Calculations on the (0001) trigonal Ca₂F₆Mn surface (#164) with r2SCAN meta-GGA yield an ionization energy of 5.76 eV.
Calculations on the (100) orthorhombic CaSnSr surface (#62) with r2SCAN meta-GGA yield an ionization energy of 2.38 eV.
Calculations on the (100) perovskite LaO₃Y surface with r2SCAN meta-GGA yield an ionization energy of 5.38 eV.
With r2SCAN meta-GGA, we obtain for the (0001) rhombohedral Ca₂HP surface (#166) an ionization energy of 3.27 eV.
With r2SCAN meta-GGA, we obtain for the (100) surface of RbSc2F7 (Cmmm) an ionization energy of 9.34 eV.
Calculations on the (010) surface of Sr2CaP4 (Fdd2) with r2SCAN meta-GGA yield an ionization energy of 3.39 eV.
With r2SCAN meta-GGA, we obtain for the (010) orthorhombic CoCs₂Se₂ surface (#72) an ionization energy of 2.55 eV.
Calculations on the (100) monoclinic C₆F₄O₂ surface (#14) with r2SCAN+rVV10 yield an ionization energy of 7.46 eV.
With r2SCAN+rVV10, we obtain for the (010) orthorhombic SiTe surface (#36) an ionization energy of 4.70 eV.
Calculations on the (101̄0) hexagonal H₃O₃Y surface (#176) with r2SCAN+rVV10 yield an ionization energy of 6.05 eV.
With r2SCAN meta-GGA, we obtain for the (101̄4) rhombohedral IrRbS₂ surface (#166) an ionization energy of 3.42 eV.
In experiments on Te (P3121), the ionisation energy is 4.9 eV (photoemission threshold). Calculations on the (101̄0) trigonal Te surface with r2SCAN+rVV10 yield an ionization energy of 4.94 eV.